1. B1 C1 V2(101) surface (space group Cmcm): r2SCAN E_vac − E_F 4.45 eV